Calculated properties

AlAg (Pm-3m) was studied in AM05, where its electronic density of states near the Fermi level (within about 0.2 eV) equals 0.448 states/eV per atom and its avg. Fermi velocity v_F equals 8.453 10⁵ m/s.
Within LDA, Fe₂PtPdNi₄ (Pmmm) is found to have an electronic density of states near the Fermi level (within about 0.2 eV) of 0.949 states/eV per atom, a degree of spin polarisation around E_F of -61.23 % and a maximum local spin moment of 2.872 μ_B.
AgGaOTe (R3m) (at 8 GPa) was studied in LDA, where its electronic density of states near the Fermi level (within about 0.2 eV) equals 0.373 states/eV per atom.
Within PBEsol, a 2D sheet of iridium dioxide (IrO₂) is found to have an electronic density of states near the Fermi level (within about 0.2 eV) of 0.839 states/eV per atom.
SbBN2 (R3m) was studied in PBE, where its electronic density of states near the Fermi level (within about 0.2 eV) equals 0.241 states/eV per atom and its avg. Fermi velocity v_F equals 4.783 10⁵ m/s.
HfNbO4 (P-4m2) (+1.5% uniaxial strain along [100], other dimensions held) was studied in PBEsol, where its electronic density of states near the Fermi level (within about 0.2 eV) equals 0.646 states/eV per atom, its E_strain equals 2.767 meV atom⁻¹ and its tension-positive uniaxial stress equals 6.133 GPa.
Within PW91, TaNb₂WGe₄ (R3m) is found to have an electronic density of states near the Fermi level (within about 0.2 eV) of 0.569 states/eV per atom.
Within PBEsol, LiCa₂Ga (Fm3̄m) is found to have an electronic density of states near the Fermi level (within about 0.2 eV) of 0.570 states/eV per atom, an avg. Fermi velocity v_F of 3.342 10⁵ m/s, a polycrystalline shear modulus in the Voigt-Reuss-Hill approximation of 22.71 GPa, a Young's modulus E in the Hill approximation of 54.62 GPa, a C11 of 50.39 GPa and a C12 of 20.73 GPa.
CsCl-type YMg was studied in PBEsol, where its electronic density of states near the Fermi level (within about 0.2 eV) equals 1.239 states/eV per atom, its avg. Fermi velocity v_F equals 2.919 10⁵ m/s and its melting temperature equals 1096 K. Measurements on it find a melting point of 950 °C.
Within PBEsol, IrRhNiAl3 (P4mm) is found to have an electronic density of states near the Fermi level (within about 0.2 eV) of 0.423 states/eV per atom, a directionally averaged bare plasma frequency of 4.793 eV, an in-plane Drude plasma frequency of 4.899 eV, a direction-averaged ρλ of 12.56 10⁻¹⁶ Ω m² and a basal-plane ρλ of 13.79 10⁻¹⁶ Ω m².
Ag₃Cu₃Sn₂ (Pm) (-3% biaxial strain in the (001) plane) was studied in PBE+D3(BJ), where its electronic density of states near the Fermi level (within about 0.2 eV) equals 0.255 states/eV per atom.
Within LDA, IrPtO₄ (P3̄m1) (+0.8% biaxial strain in the (0001) plane) is found to have an electronic density of states near the Fermi level (within about 0.2 eV) of 0.450 states/eV per atom.
Within PBE, C15 TaCo₂ (Fd3̄m) (+3.6% uniaxial strain along [001]) is found to have an electronic density of states near the Fermi level (within about 0.2 eV) of 1.434 states/eV per atom, a degree of spin polarisation around E_F of -27.01 %, a maximum local spin moment of 0.408 μ_B, an E_strain of 13.21 meV atom⁻¹ and a tension-positive uniaxial stress of 9.014 GPa.
W₂AuAl₅ (P4/mmm) (+0.5% biaxial strain in the (001) plane) was studied in PBE (remark: doubtful), where its electronic density of states near the Fermi level (within about 0.2 eV) equals 0.203 states/eV per atom.
Within r2SCAN, ordered Si₀.₅Sn₀.₅ (Cm) (+0.75% uniaxial strain along [010]) is found to have an electronic density of states near the Fermi level (within about 0.2 eV) of 0.030 states/eV per atom, an E_strain of 0.486 meV atom⁻¹ and a tension-positive uniaxial stress of 0.781 GPa.
In₆GeS (P6̄m2) (at 0.5 GPa) was studied in PBE, where its electronic density of states near the Fermi level (within about 0.2 eV) equals 0.430 states/eV per atom.